Simulation summary

According to r²SCAN+rVV10, IrPtBi₆ (space group C2/m, No. 12) has a bismuth 6p occupation number per atom of 3.1 and a bismuth 6p band centre (filled states only, Fermi level at zero) of -3.26 eV.
According to HSE06, Mg3Mn2O8 (space group Cmce) has a calculated energy band gap of 2.8 eV.
At the HSE06 level, Ba2Ta2O7 (space group Cmcm) shows a calculated energy band gap of 4.4 eV.
According to r2SCAN, BaCuGa₂Si (space group Imm2, No. 44) has a mean Ba Bader volume of 24.6 Å³, a mean Cu Bader volume of 17.0 Å³, a mean Ga Bader volume of 19.3 Å³ and a mean Si Bader volume of 22.2 Å³.
At the r²SCAN+rVV10 level, C₂₀H₁₈F₈I₂N₄O₂ (space group P-1, No. 2) shows a principal EFG component Vzz at the O site of -14.3 ×10²¹ V/m², an asymmetry parameter η of the O EFG tensor of 0.45, a magnitude of e²qQ/h at the O site of 8.88 MHz, a highest O NQR frequency of 2.57 MHz, a principal EFG component Vzz at the I site of 126 ×10²¹ V/m² and an asymmetry parameter η of the I EFG tensor of 0.03.
According to r2SCAN, Mg2InSn2 (space group P4/mbm) has a bandwidth of hyperbolic dispersion of 0.00 eV and an average interband contribution to Im(ε) in the 800–2500 nm range of 51.
According to r²SCAN+rVV10, C₁₂H₈Ag₂N₈O₆ (space group C2/c, No. 15) has an electron effective mass at 10° from [101] of 1.5 mₑ and an electron effective mass at 6° from [10−1] of 7.3 mₑ.
According to r2SCAN, Hf₂ZrRu₃ (space group P-3m1, No. 164) has a wavelength of the reflectance dip of 440 nm and a reflectance at the local minimum of the reflection spectrum of 46 %.